The (Mg_B + Mg_B) complex in hexagonal boron nitride (at the measured lattice, charge 0, atom: Mg with 5 N at 1.95 to 2.43 Å and 2 B at 2.34 to 2.43 Å, part of the defect) was studied in r2SCAN, where its net Bader charge on Mg in the ground state equals 1.64 e.
A Mg atom (bonded to 5 C, and to 2 Ni and Al of the surface) of adsorbed MgCp2 (with a ligand detached from its metal) on clean NiAl(110) (adsorbed at an areal density of 1.08/nm²) was studied in r²SCAN on r²SCAN+rVV10 geometries (remark: partly dissociated, with a bond stretched by over 18%), where its net Bader charge of the magnesium atom in the ground state equals 1.58 e, its Bader charge of Mg with the core hole (hole charge included) equals 1.27 e and its adsorbate Bader electron gain in the core-hole state (overstates charge transfer) equals 1.22.
The point defect Mg_Ti in hexagonal titanium diboride (TiB2) (space group P6/mmm, #191) was studied in r2SCAN, where its Bader charge on Mg equals 1.68 e, its local magnetic moment on Mg equals 0 Bohr magnetons, its trace of the relaxation volume tensor equals 1.8 Å³, its minimum Mg-B distance equals 2.39 Å and its minimum Mg-Ti distance equals 3.02 Å.
A Mg atom (bonded to 3 O of the surface) of the adsorbed product of the step O-H* + O-Mg(C5H5)* → (O)2Mg* + CpH (earlier: MgCp2 binds at O-H and loses Cp as CpH) on hydroxylated α-Al2O3(0001), with 15.3 bridging OH per nm² (coverage 0.73 per nm²) was studied in r²SCAN on r²SCAN+rVV10 geometries (remark: the product may have lower forms), where its net Bader charge of the magnesium atom in the ground state equals 1.65 e, its Bader charge of Mg with the core hole (hole charge included) equals 2.29 e and its adsorbate Bader electron gain in the core-hole state (overstates charge transfer) equals 0.37.
Mg substituting for Ti in amorphous Ti35Al15N50 (averaged over the different sites) was studied in r2SCAN (remark: a learned potential made the glass), where its Bader charge of Mg equals 1.70 e, its Bader volume of Mg equals 5.0 Å³, its Mg magnetic moment equals 0 Bohr magnetons and its nearest-neighbor distance of Mg equals 2.05 Å.
Within r2SCAN, the (Mg_Si + Cl_C) complex in 4H-silicon carbide (4H polytype, charge -1, on the C site with 4 Si at 1.88 to 1.90 Å and the Si site with 4 C at 1.88 to 1.89 Å, atom: Mg with 3 C at 2.02 to 2.03 Å and 1 Cl at 2.30 Å, part of the defect) is found to have a net Bader charge on Mg in the ground state of 1.56 e.
Within r²SCAN on r²SCAN+rVV10 geometries, a surface Mg atom (bonded to 5 O, and to F of the adsorbate; 0.2 Å above the adsorbate-free surface's top heavy atom; one of 2 alike) beside reacted NF3 (split into FN (on Mg and O) and 2 × F (on Mg)) on bare MgO(100) (coverage 0.71 per nm²) (remark: other products may be lower) is found to have a net Bader charge of the magnesium atom in the ground state of 1.68 e and a Bader charge of Mg with the core hole (hole charge included) of 2.29 e.